{"compound": "alpha-Al2O3", "system": "La incorporated on the Al sublattice paired with Zr incorporated on the Al sublattice (La_{Al}–Zr_{Al}), minimum-energy configuration at every charge state", "method": "HSE", "remark": "not checked against measurements", "V_rel (q = 0) [Å^3]": 30.6}
{"compound": "monoclinic HfO2", "space_group": "No. 14", "system": "N incorporated on the O sublattice paired with Sn incorporated on the Hf sublattice (N_{O}–Sn_{Hf}), minimum-energy configuration at every charge state", "method": "DD-r2SCAN", "remark": "not checked against measurements", "Ω_rel for q = +1 with EF at the valence-band maximum [Å^3]": 2.2, "V_rel (q = +1, EF = CBM) [Å^3]": 3.4, "biaxial strain coefficient of the formation energy ((001) plane, tensile strain positive) in charge state +1, Fermi energy at the valence-band maximum [meV/%]": 18, "dE^f/dε under [100] uniaxial tension, charge state +1, EF = EV [meV/%]": 7}
{"compound": "diamond cubic Si", "space_group": "Fd-3m", "system": "B on Si's site next to Pt on Si's site, in its lowest form at each charge", "method": "DD-r2SCAN", "V_rel (q = 0) [Å^3]": -20.2, "slope of the defect formation energy versus biaxial strain in the (001) plane (tensile positive) for charge state 0 [meV/%]": 158, "strain derivative of the defect formation energy for uniaxial stress along [110] (tensile strain positive), charge state 0, minimum over defect orientations [meV/%]": 47, "highest slope of formation energy vs. tensile strain among defect orientations, uniaxial stress along [110], charge 0 [meV/%]": 101}